{"formula": "tetragonal Al2CrW", "sg": "#99", "xc": "r²SCAN", "interband imaginary permittivity ε″ at 0.5 eV": 3.5, "interband imaginary permittivity ε″ at 0.75 eV": 3.4, "interband imaginary permittivity ε″ at 1 eV": 5.9, "interband imaginary permittivity ε″ at 1.25 eV": 10, "interband imaginary permittivity ε″ at 1.5 eV": 13, "interband imaginary permittivity ε″ at 2 eV": 15}
{"formula": "Co3Ni", "sg": "P4/mmm", "xc": "r²SCAN", "interband imaginary permittivity ε″ at 0.5 eV": 74, "interband imaginary permittivity ε″ at 0.75 eV": 58, "interband imaginary permittivity ε″ at 1 eV": 31, "interband imaginary permittivity ε″ at 1.25 eV": 22, "interband imaginary permittivity ε″ at 1.5 eV": 23, "interband imaginary permittivity ε″ at 2 eV": 18}
{"formula": "orthorhombic AlZn3Nb12", "sg": "#47", "xc": "r²SCAN", "interband imaginary permittivity ε″ at 3 eV": 19, "interband imaginary permittivity ε″ at 5 eV": 10}
{"formula": "rhombohedral Mn4VSc", "sg": "#160", "xc": "r²SCAN", "interband imaginary permittivity ε″ at 3 eV": 14, "interband imaginary permittivity ε″ at 5 eV": 7.9}
{"formula": "orthorhombic In2Ti", "sg": "#65", "xc": "r²SCAN", "interband imaginary permittivity ε″ at 0.5 eV": 49, "interband imaginary permittivity ε″ at 0.75 eV": 37, "interband imaginary permittivity ε″ at 1 eV": 29, "interband imaginary permittivity ε″ at 1.25 eV": 26, "interband imaginary permittivity ε″ at 1.5 eV": 25, "interband imaginary permittivity ε″ at 2 eV": 22}
{"formula": "FeIrAl2", "sg": "Fm-3m", "xc": "r²SCAN", "interband imaginary permittivity ε″ at 0.5 eV": 49, "interband imaginary permittivity ε″ at 0.75 eV": 29, "interband imaginary permittivity ε″ at 1 eV": 24, "interband imaginary permittivity ε″ at 1.25 eV": 25, "interband imaginary permittivity ε″ at 1.5 eV": 30, "interband imaginary permittivity ε″ at 2 eV": 17}
{"formula": "orthorhombic TiHfGe4", "sg": "#38", "xc": "r²SCAN", "interband imaginary permittivity ε″ at 0.5 eV": 66, "interband imaginary permittivity ε″ at 0.75 eV": 42, "interband imaginary permittivity ε″ at 1 eV": 33, "interband imaginary permittivity ε″ at 1.25 eV": 29, "interband imaginary permittivity ε″ at 1.5 eV": 29, "interband imaginary permittivity ε″ at 2 eV": 29}
{"formula": "orthorhombic Ti6C4Bi", "sg": "#63", "xc": "r²SCAN", "interband imaginary permittivity ε″ at 3 eV": 16, "interband imaginary permittivity ε″ at 5 eV": 11}